Computed values

HfAlSi (Cmcm) was studied in DFT (r2SCAN), where its density of states at the Fermi level equals 0.43 per eV per atom.

Within DFT (r2SCAN), YbAgGe (P-62m, No. 189) is found to have a density of states at the Fermi level of 1.73 per eV per atom.

La₃Fe₂C₆ (P2₁/m, No. 11) was studied in DFT (r2SCAN), where its density of states at the Fermi level equals 0.27 per eV per atom.

Within DFT (r2SCAN), ErNi4P2 (P42/mnm) is found to have a density of states at the Fermi level of 0.69 per eV per atom.

Within DFT (r2SCAN), Y₃Pt₃InSn₂ (Amm2, No. 38) is found to have a density of states at the Fermi level of 0.35 per eV per atom.

Within DFT (r2SCAN), NaLi3Ru2O6 (C2/m) is found to have a density of states at the Fermi level of 0.079 per eV per atom.

Within DFT (r2SCAN), Ti₂Ni₉Zn (P4/mmm, No. 123) is found to have a density of states at the Fermi level of 0.50 per eV per atom.

SrAu₂Ga₃ (C2/m, No. 12) was studied in DFT (r2SCAN), where its density of states at the Fermi level equals 0.38 per eV per atom.

Within DFT (r2SCAN), La12Co5Sb (Immm) is found to have a density of states at the Fermi level of 0.80 per eV per atom.

Within DFT (r2SCAN), Heusler Pd2TiAl (Fm-3m) is found to have a density of states at the Fermi level of 0.82 per eV per atom.

MnPd₃Al (Cmcm, No. 63) was studied in DFT (r2SCAN), where its density of states at the Fermi level equals 0.40 per eV per atom.

Ca₂YNi₆Zn₉ (P6/mmm, No. 191) was studied in DFT (r2SCAN), where its density of states at the Fermi level equals 0.54 per eV per atom.

Within DFT (r2SCAN), Zr₅CSb₃ (P6₃/mcm, No. 193) is found to have a density of states at the Fermi level of 0.69 per eV per atom.

Within DFT (r2SCAN), Fe₂WGa (Fm-3m, No. 225) is found to have a density of states at the Fermi level of 0.40 per eV per atom.

Within DFT (r2SCAN), Zr₃Ni₄Ge₂Si₂ (Immm, No. 71) is found to have a density of states at the Fermi level of 0.19 per eV per atom.

MnGeO (Pmn2₁, No. 31) was studied in DFT (r2SCAN), where its density of states at the Fermi level equals 0.19 per eV per atom.